Computed values

With DFT-r2SCAN, we obtain for beta-CdC2O4 a calculated maximum bandgap in the neighbourhood of the Fermi energy of 3.827 eV and a calculated electronic gap between occupied and empty levels of 3.827 eV.
Calculations on the V5GaAl2 (100) surface (I4/mmm) (5.5 Å film) with DFT-HSE06 yield a calculated band-gap energy of 0.00 eV.
Calculations on the Sc3GeTe2 (001) surface (Fddd) (18.0 Å film) with HISS yield a DOS near EF (about ±0.2 eV) of 0.346 states/eV per atom.
Calculations on the B_i (q = 0) defect in LaAg5 (F-43m) (24-atom cell) with WC yield a DOS near EF (about ±0.4 eV) of 0.469 states/eV per atom.
With DFT-r2SCAN, we obtain for the ordered ZnS0.5Te0.5 (11-20) surface (R3m) (4.0 Å film) an E_vac − E_CBM of 2.84 eV.
Calculations on the V_Ge (q = 0) defect in Y2Zn6Ge3 (P31m) (33-atom cell, from the pure elements) with MACE-MPA-0 (machine-learned potential) yield a formation enthalpy of 1.00 eV.
Calculations on a neutral O interstitial in Ti6Ga2O (Fm-3m) (36-atom cell, from the pure elements) with DFT-HSE06 (remark: doubtful: it includes the strain energy of another functional's geometry) yield a formation enthalpy of -2.70 eV.
Calculations on the HfPt8 (100) surface (I4/mmm) (4.2 Å film) with DFT-r2SCAN yield an average nearest-neighbor distance of 2.691 angstrom, a geometric slab thickness excluding atomic radii of 2.714 angstrom and a separation of the closest pair of atoms of 2.546 angstrom.
With rVV10, we obtain for PtTa2Te3Se3 (Cm) a formation energy of -0.43 eV/atom.
With AM05, we obtain for YSc6Se7S (Pmm2) (far pair) (remark: doubtful: it includes the strain energy of another functional's geometry) a pair binding energy (negative = bound) of 0.242 eV.
Calculations on the V_Ga (q = 0) defect in BaSrGa4O8 (Imm2) (28-atom cell) with DD-PBE0 yield a M_tot per cell of 3 Bohr magnetons.
Calculations on the Ag_Po defect in Hg2PoTe (P4/mmm) (1 in 8) with DFT-r2SCAN (remark: doubtful) yield a substitution energy of 0.40 eV.